| formula | space group | method | result |
|---|---|---|---|
| orthorhombic AuGeS | Amm2 | r2SCAN meta-GGA | bare Drude plasma energy 4.97 eV; smallest principal Drude plasma energy ħω_p 3.32 eV; lowest bulk plasmon energy 1.93 eV; interband threshold energy E$_{ib}$ 0.55 eV; width of the transparency window above the plasmon 0.00 eV; percentage of solar radiation absorbed by an opaque slab 56 % |
| orthorhombic Mg$_3$Rh$_2$Au | Cmmm | r2SCAN meta-GGA | bare Drude plasma energy 5.03 eV; smallest principal Drude plasma energy ħω_p 4.02 eV; negative of the ratio of the real to the imaginary part of the permittivity at 633 nm 0.46; percentage of solar radiation absorbed by an opaque slab 36 %; light transmittance τ$_v$ of a 10 nm layer 28 %; mean imaginary dielectric constant ε₂ due to interband transitions at wavelengths of 800 to 2500 nm 35 |
| tetragonal Zr$_2$Bi | I4/mmm | r2SCAN meta-GGA | bare Drude plasma energy 3.62 eV; smallest principal Drude plasma energy ħω_p 2.45 eV; lowest bulk plasmon energy 16.91 eV; negative of the ratio of the real to the imaginary part of the permittivity at 633 nm 0.07; percentage of solar radiation absorbed by an opaque slab 47 %; light transmittance τ$_v$ of a 10 nm layer 33 % |
| tetragonal LaIr$_2$As$_2$ | P4/nmm | r2SCAN meta-GGA | bare Drude plasma energy 3.34 eV; smallest principal Drude plasma energy ħω_p 2.94 eV; lowest bulk plasmon energy 17.76 eV; percentage of solar radiation absorbed by an opaque slab 51 %; light transmittance τ$_v$ of a 10 nm layer 29 %; width of the energy range where the principal components of Re ε differ in sign 0.00 eV |
| tetragonal Hf$_{11}$Ga$_{10}$ | I4/mmm | r2SCAN meta-GGA | bare Drude plasma energy 1.37 eV; smallest principal Drude plasma energy ħω_p 1.24 eV; lowest bulk plasmon energy 17.12 eV; percentage of solar radiation absorbed by an opaque slab 45 %; light transmittance τ$_v$ of a 10 nm layer 22 %; width of the energy range where the principal components of Re ε differ in sign 0.00 eV |
| Hf | Cmcm | r2SCAN meta-GGA | bare Drude plasma energy 3.65 eV; smallest principal Drude plasma energy ħω_p 3.43 eV; lowest bulk plasmon energy 8.97 eV; percentage of solar radiation absorbed by an opaque slab 42 %; light transmittance τ$_v$ of a 10 nm layer 19 %; width of the energy range where the principal components of Re ε differ in sign 0.00 eV |
| rhombohedral Ba$_3$Pd$_7$Sn$_2$ | R$\bar{3}$m | r2SCAN meta-GGA | bare Drude plasma energy 3.17 eV; smallest principal Drude plasma energy ħω_p 2.55 eV; lowest bulk plasmon energy 9.77 eV; percentage of solar radiation absorbed by an opaque slab 46 %; light transmittance τ$_v$ of a 10 nm layer 29 %; width of the energy range where the principal components of Re ε differ in sign 0.00 eV |
| monoclinic Ca$_5$Si$_4$ | C2/m | r2SCAN meta-GGA | bare Drude plasma energy 1.70 eV; smallest principal Drude plasma energy ħω_p 1.06 eV; lowest bulk plasmon energy 13.22 eV; percentage of solar radiation absorbed by an opaque slab 59 %; light transmittance τ$_v$ of a 10 nm layer 26 %; width of the energy range where the principal components of Re ε differ in sign 0.00 eV |
| orthorhombic YZr$_3$N$_4$ | Cmmm | r2SCAN meta-GGA | bare Drude plasma energy 6.81 eV; smallest principal Drude plasma energy ħω_p 6.71 eV; lowest bulk plasmon energy 2.75 eV; width of the transparency window above the plasmon 0.11 eV; negative of the ratio of the real to the imaginary part of the permittivity at 633 nm 7.6; percentage of solar radiation absorbed by an opaque slab 18 % |
| trigonal Ni$_2$RhIr$_2$ | P$\bar{3}$m1 | r2SCAN meta-GGA | bare Drude plasma energy 6.65 eV; smallest principal Drude plasma energy ħω_p 5.03 eV; negative of the ratio of the real to the imaginary part of the permittivity at 633 nm 0.77; percentage of solar radiation absorbed by an opaque slab 22 %; light transmittance τ$_v$ of a 10 nm layer 12 %; width of the energy range where the principal components of Re ε differ in sign 0.00 eV |
| RhPd2 | Immm | r2SCAN meta-GGA | bare Drude plasma energy 6.32 eV; smallest principal Drude plasma energy ħω_p 6.04 eV; lowest bulk plasmon energy 8.10 eV; negative of the ratio of the real to the imaginary part of the permittivity at 633 nm 0.83; percentage of solar radiation absorbed by an opaque slab 24 %; light transmittance τ$_v$ of a 10 nm layer 16 % |
| orthorhombic Sr$_2$RhAg | Amm2 | r2SCAN meta-GGA | bare Drude plasma energy 1.59 eV; smallest principal Drude plasma energy ħω_p 1.51 eV; lowest bulk plasmon energy 5.65 eV; negative of the ratio of the real to the imaginary part of the permittivity at 633 nm 0.13; percentage of solar radiation absorbed by an opaque slab 47 %; light transmittance τ$_v$ of a 10 nm layer 34 % |
| Sr2MgIrGa2 | Ibam | r2SCAN meta-GGA | bare Drude plasma energy 2.54 eV; smallest principal Drude plasma energy ħω_p 2.37 eV; lowest bulk plasmon energy 11.56 eV; negative of the ratio of the real to the imaginary part of the permittivity at 633 nm 0.00; percentage of solar radiation absorbed by an opaque slab 48 %; light transmittance τ$_v$ of a 10 nm layer 31 % |
| orthorhombic Ti$_2$PtAl | Immm | r2SCAN meta-GGA | bare Drude plasma energy 4.76 eV; smallest principal Drude plasma energy ħω_p 3.65 eV; lowest bulk plasmon energy 16.47 eV; percentage of solar radiation absorbed by an opaque slab 41 %; light transmittance τ$_v$ of a 10 nm layer 23 %; width of the energy range where the principal components of Re ε differ in sign 0.00 eV |
| orthorhombic CuPdRh$_2$O$_6$ | Cmmm | r²SCAN+U | bare Drude plasma energy 1.59 eV; smallest principal Drude plasma energy ħω_p 0.73 eV; lowest bulk plasmon energy 9.55 eV; percentage of solar radiation absorbed by an opaque slab 66 %; light transmittance τ$_v$ of a 10 nm layer 51 %; width of the energy range where the principal components of Re ε differ in sign 0.00 eV |
| Fe2RuSi | F-43m | r2SCAN meta-GGA | bare Drude plasma energy 4.72 eV; lowest bulk plasmon energy 20.78 eV; percentage of solar radiation absorbed by an opaque slab 44 %; light transmittance τ$_v$ of a 10 nm layer 14 %; mean imaginary dielectric constant ε₂ due to interband transitions at wavelengths of 800 to 2500 nm 21 |